Crystal; Space group; System; Method; Calculated band gap [eV]
ordered CuCl₀.₂₅I₀.₇₅; No. 8; at 2 GPa; HSE03; 2.11